Calculations on tetragonal Pd5Cu (P4/mmm) with DFT-r2SCAN yield a density of 11.43 g/cm³, a mean distance to the nearest neighbour of 2.681 Å, a lattice constant a of 2.745 Å, a lattice constant c of 11.49 Å and a mean distance from the Pd site to its 12 nearest neighbours of 2.748 Å.
Calculations on hexagonal CaGaAl (P6_3/mmc) with DFT-PBEsol yield a density of 3.509 g/cm³, a lattice constant a of 4.490 Å, a lattice constant c of 14.83 Å and a mean distance from the Al site to its 3 nearest neighbours of 2.596 Å.
With DFT-PBEsol, we obtain for monoclinic In2SnBr4 (C2/m) a density of 4.293 g/cm³, a mean distance to the nearest neighbour of 3.002 Å, a lattice constant a of 16.25 Å, a lattice constant b of 4.248 Å, a lattice constant c of 8.651 Å and a β of the conventional cell of 120.1 °.
Calculations on tetragonal CsAgCdSe2 (I-4m2) with DFT-HSE06 yield a density of 5.707 g/cm³, a mean distance to the nearest neighbour of 2.958 Å, a lattice constant a of 4.447 Å, a lattice constant c of 15.04 Å and a mean distance from the Se site to its 4 nearest neighbours of 2.745 Å.
With r2SCAN+D3(BJ), we obtain for rhombohedral Al4Te2SeS (R3m) a density of 3.639 g/cm³, a mean distance to the nearest neighbour of 2.516 Å, a lattice constant a of 3.871 Å, a lattice constant c of 50.03 Å and a mean distance from the Al site to its 4 nearest neighbours of 2.538 Å.
Calculations on trigonal In5Ga2BN8 (P3m1) with DFT-r2SCAN yield a density of 6.464 g/cm³, a mean distance to the nearest neighbour of 1.966 Å, a lattice constant a of 3.362 Å, a lattice constant c of 21.95 Å and a mean distance from the B site to its 4 nearest neighbours of 1.872 Å.
With r2SCAN+D3(BJ), we obtain for CuPtI6 (C2/m) a density of 6.444 g/cm³, a mean distance to the nearest neighbour of 2.662 Å, a lattice constant a of 7.086 Å, a lattice constant b of 11.44 Å, a lattice constant c of 7.081 Å and a β of the conventional cell of 113.7 °.
With rev-vdW-DF2, we obtain for tetragonal Al5H9 (I4mm) a density of 0.954 g/cm³, a mean distance to the nearest neighbour of 1.632 Å, a lattice constant a of 8.978 Å, a lattice constant c of 6.221 Å and a mean distance from the Al site to its first shell of neighbours of 1.580 Å.
With DFT-PBEsol, we obtain for BaTeCl6 (C2) a density of 3.283 g/cm³, a mean distance to the nearest neighbour of 2.617 Å, a lattice constant a of 8.178 Å, a lattice constant b of 8.765 Å, a lattice constant c of 7.547 Å and a β of the conventional cell of 116.7 °.
With DFT-r2SCAN, we obtain for rhombohedral BaPd4O8 (R-3m) a density of 5.501 g/cm³, a mean distance to the nearest neighbour of 2.095 Å, a lattice constant a of 6.209 Å and a mean distance from the Pd site to its 6 nearest neighbours of 2.058 Å.
Calculations on orthorhombic ScTaO4 (Pnc2) with DFT-HSE06 yield a density of 6.878 g/cm³ and a mean distance to the nearest neighbour of 1.950 Å.
With DFT-r2SCAN, we obtain for orthorhombic Au3In2 (Fddd) a density of 12.76 g/cm³, a mean distance to the nearest neighbour of 2.790 Å, a lattice constant a of 4.021 Å, a lattice constant b of 9.616 Å, a lattice constant c of 22.09 Å and a shortest distance from Au to another atom of 2.764 Å.